polar dissociation of an isolated HfCl3I molecule to HfCl3⁺ and I⁻ by electron impact by CCSD(T)//ωB97X-D3(BJ) (remark: not checked against measurements) => reaction threshold energy from thermochemistry at 0 K 8.51 eV
interstitial C at the asymmetric 22° grain boundary (10 -9 -1 7)/(5 -11 6 7) in hcp Ru, site ranked 42 of 101 from the most stable by a learned potential, 0.84 solute atoms per nm² by LAK + Landauer transport (remark: the same calculation in r2SCAN missed its lab check on pure metals' clean boundaries; the solute changed the boundary's structure; may not be converged) => solute-induced increase in specific grain boundary resistance 0.036 fΩ m², area-normalized resistance 0.700 fΩ m², mean reflection coefficient for electrons arriving from the (10 -9 -1 7) grain 52.1 %, mean reflection coefficient for electrons arriving from the (5 -11 6 7) grain 53.3 %, Landauer conductance per unit cross-sectional area 0.7532 ×10¹⁵ S/m²
lone Co adatom on an Ag-doped Co(0001) surface (1/4 of top-layer sites substituted) by RPBE (remark: the same calculation in r2SCAN+rVV10 missed its lab check on metal adatoms; the added element's arrangement is assumed) => atomic adsorption energy with respect to the isolated atom (negative means binding) -3.723 eV
a-InGaZnO (In:Ga:Zn = 2:2:1), In atom (bonded to 5 O; 3.12 Å from the defect) at interstitial H (charge -1; as H on metal; nearest metals In at 1.7 Å, In at 3.1 Å, In at 3.2 Å, Ga at 3.4 Å and Ga at 3.5 Å) by HSE06 on r2SCAN geometries (remark: such values missed their lab check, which had only other elements; a learned potential made the glass; usually not the lowest form at this charge; includes a lasting rearrangement of the glass) => ¹¹⁵In quadrupolar coupling constant C_Q -262 MHz
aqueous cleavage of the Ge-O bond of Ge(OH)3-OSiH3 (a cluster model of SiGe's oxide) by two HF, reactants plus 3 explicit H2O, preformed etchant complex conc. 1 M, associative mechanism by PBE0-D3(BJ)/SMD//B3LYP-D4 (remark: this method missed its lab check; the change with temperature is unreliable) => log₁₀(k_TST/s⁻¹) per bond (80 °C, [preassociated etchant] = 1 M) 3.1
isolated neutral F–Ti diatomic system, lowest state found, referenced to the free atoms by scalar-relativistic r2SCAN (remark: not checked against measurements) => pair potential V(r) at r = 0.125 Å 9887.5 eV, pair potential V(r) at r = 0.15 Å 7222.7 eV, pair potential V(r) at r = 0.2 Å 4165.8 eV, pair potential V(r) at r = 0.25 Å 2592.2 eV, pair potential V(r) at r = 0.3 Å 1722.1 eV, pair potential V(r) at r = 0.35 Å 1209.6 eV
gaseous Ti(C13H14)(OMe)(Me) (C13H14 has SMILES CC(C)(c1ccc[cH-]1)c1ccc[cH-]1), from the crystal with space group P21/c, 4 formula units per primitive cell, hypothetical packing copied from the Zr analogue by rev-vdW-DF2 => electric dipole moment 1.50 D, mean r(Ti–O) 1.838 angstrom, mean r(Ti–C) 2.393 angstrom
reaction Co(iPr-amd)* → Co(CH3CH(CH3)NC(CH2)NCH(CH3)CH3)* + H* on Si-terminated CoSi2(111), iPr-amd: N,N'-diisopropylacetamidinate by rev-vdW-DF2 (remark: this method puts whole depositions too far uphill) => ΔrE for separately adsorbed species 0.69 eV